According to DFT-HSE06, Li$_\text{Cu}$ in CuTi$_{5}$Sb$_{2}$ (space group C2/c, no. 15) (substituted fraction x = 1/4) has a density of states within about 0.4 eV of the Fermi level of 0.691 states/eV per atom.
According to rev-vdW-DF2, Ag3Pd2Sn (space group C2) has a density of states within about 0.4 eV of the Fermi level of 0.380 states/eV per atom and an energy of mixing from Pd5Sn and Ag5Sn in the R32 structure of -6.715 meV/atom.
According to DFT-HSE06, a neutral In-on-Sb antisite in Au4InSb (space group P2/c) (24-atom cell) has a density of states within about 0.4 eV of the Fermi level of 0.302 states/eV per atom.
According to BLYP, neutral V$_\text{Mg}$ (site 1 of 7) in SnNiMg$_{14}$ (space group Amm2, no. 38) (simulation box of 32 atoms) has a density of states within about 0.4 eV of the Fermi level of 0.405 states/eV per atom.
According to DFT-HSE06, neutral Sb$_\text{i}$ in Ti$_{6}$CSb$_{2}$ (space group P$\bar{6}$2m, no. 189) (simulation box of 27 atoms) has a density of states within about 0.4 eV of the Fermi level of 0.462 states/eV per atom.
At the rMS-RPBEl level, Hg$_\text{Ag}$ in AgPtF$_{4}$ (space group Fmmm, no. 69) (substituted fraction x = 1/4) shows a density of states within about 0.4 eV of the Fermi level of 0.940 states/eV per atom.
At the DFT-PBEsol level, Au$_\text{Pd}$ (next to 10 Pd and 2 Sn) in SnPd$_{5}$ (space group R32, no. 155) (substituted fraction x = 1/20) shows a density of states within about 0.4 eV of the Fermi level of 0.709 states/eV per atom.
At the DFT-HSE06 level, neutral V$_\text{Rh}$ in RhCr$_{2}$N (space group P$\bar{6}$m2, no. 187) (simulation box of 36 atoms) shows a density of states within about 0.4 eV of the Fermi level of 0.642 states/eV per atom.
At the r2SCAN+D3(BJ) level, P$_\text{S}$ (site 3 of 7) in Mo$_{3}$TaS$_{7}$Se (space group P3m1, no. 156) (substituted fraction x = 1/28) shows a density of states within about 0.4 eV of the Fermi level of 0.176 states/eV per atom.
At the DFT-PBEsol level, Sn$_{3}$CoMn$_{2}$ (space group Cmmm, no. 65) shows a density of states within about 0.4 eV of the Fermi level of 0.747 states/eV per atom, a spin polarisation near the Fermi level of -42.70 % and a largest spin moment on one atom of 2.227 μB.
According to DFT-PBEsol, In$_\text{Mg}$ in ZnTiMg (space group P4/nmm, no. 129) (substituted fraction x = 1/8) has a density of states within about 0.4 eV of the Fermi level of 0.761 states/eV per atom.
At the AM05 level, Mg$_\text{Ti}$ (site 2 of 2) in V$_{3}$TaTi$_{4}$C$_{4}$ (space group R3m, no. 160) (substituted fraction x = 1/8) shows a density of states within about 0.4 eV of the Fermi level of 0.756 states/eV per atom.
According to DFT-HSE06, Bi$_\text{Sc}$ (next to 3 Si and 3 Te) in Sc$_{8}$Si$_{3}$Te$_{4}$Se (space group R$\bar{3}$m, no. 166) (substituted fraction x = 1/16) has a density of states within about 0.4 eV of the Fermi level of 0.266 states/eV per atom.
At the DFT-PBEsol level, GaAuMg$_{2}$Sr (space group I4mm, no. 107) shows a density of states within about 0.4 eV of the Fermi level of 0.576 states/eV per atom.
According to DFT (LDA), a sheet of ScTe3 has a density of states within about 0.4 eV of the Fermi level of 0.296 states/eV per atom.
According to DFT-r2SCAN, Rh$_{4}$AuIr$_{27}$ (space group Cmmm, no. 65) has a density of states within about 0.4 eV of the Fermi level of 0.941 states/eV per atom.
According to r2SCAN+SOC, Pt$_\text{Ta}$ in rock-salt TaC (substituted fraction x = 1/16) has a density of states within about 0.4 eV of the Fermi level of 0.336 states/eV per atom.
According to DFT-HSE06, ZnPt$_{7}$Ca$_{2}$P$_{3}$ (space group I$\bar{4}$m2, no. 119) has a density of states within about 0.4 eV of the Fermi level of 0.235 states/eV per atom.
At the vdW-DF3-opt1 level, Ni$_\text{Co}$ in Cu$_{3}$CoY$_{4}$ (space group Pmm2, no. 25) (substituted fraction x = 1/4) shows a density of states within about 0.4 eV of the Fermi level of 0.820 states/eV per atom.
At the DFT-HSE06 level, AuCuLaGe$_{2}$ (space group I$\bar{4}$m2, no. 119) shows a density of states within about 0.4 eV of the Fermi level of 0.221 states/eV per atom.
At the DFT-r2SCAN level, Hf$_\text{Nb}$ in CuRuNb (space group I4mm, no. 107) (substituted fraction x = 1/9) shows a density of states within about 0.4 eV of the Fermi level of 0.468 states/eV per atom.
At the DFT (LDA) level, the SnCu$_{2}$Ca$_{2}$ (010) surface (space group C2/c, no. 15) (thickness t = 11.2 Å) shows a density of states within about 0.4 eV of the Fermi level of 0.449 states/eV per atom.
According to DFT (LDA), neutral V$_\text{Ag}$ (site 2 of 5) in Ag$_{7}$Au$_{5}$ (space group Pmm2, no. 25) (simulation box of 36 atoms) has a density of states within about 0.4 eV of the Fermi level of 0.277 states/eV per atom.
According to HSE06+D3(BJ), neutral V$_\text{S}$ (site 5 of 10) in TaZrHf$_{3}$S$_{10}$ (space group P3m1, no. 156) (simulation box of 45 atoms) has a density of states within about 0.4 eV of the Fermi level of 0.279 states/eV per atom.
According to DFT-r2SCAN, neutral La$_\text{Cu}$ in CuLaO$_{3}$ (space group R$\bar{3}$c, no. 167) (simulation box of 40 atoms) has a density of states within about 0.4 eV of the Fermi level of 0.212 states/eV per atom.
According to DFT-PBEsol, S$_\text{Se}$ in Cu$_{2}$PSe$_{4}$ (space group I$\bar{4}$2m, no. 121) (substituted fraction x = 1/20) has a density of states within about 0.4 eV of the Fermi level of 0.599 states/eV per atom.
At the DFT-PBEsol level, Sb$_\text{As}$ in NiPt$_{5}$As (space group Pmmm, no. 47) (substituted fraction x = 1/4) shows a density of states within about 0.4 eV of the Fermi level of 1.096 states/eV per atom, a net spin moment of the cell of 0.000 μB and a largest spin moment on one atom of 0.678 μB.
According to optB86b-vdW, N$_\text{O}$ in AlLa$_{3}$O (space group Pm$\bar{3}$m, no. 221) (substituted fraction x = 1/8) has a density of states within about 0.4 eV of the Fermi level of 0.684 states/eV per atom.
According to DFT-r2SCAN, γ-MoC (space group P$\bar{6}$m2, no. 187) has a density of states within about 0.4 eV of the Fermi level of 0.215 states/eV per atom.
According to DFT-r2SCAN, Ag$_\text{Ir}$ in AlIr$_{2}$Mo (space group P4/mmm, no. 123) (substituted fraction x = 1/16) has a density of states within about 0.4 eV of the Fermi level of 0.383 states/eV per atom.
At the rVV10 level, NbTa$_{5}$C$_{3}$Se$_{6}$ (space group Cm, no. 8) shows a density of states within about 0.4 eV of the Fermi level of 0.245 states/eV per atom and an energy of mixing from Nb2CSe2 and Ta2CSe2 in the R-3m structure of -1.840 meV/atom.
According to DFT-r2SCAN, Cu substituting for Ru in Ru2GaB (space group C2/c) (1 in 12) has a density of states within about 0.4 eV of the Fermi level of 0.400 states/eV per atom.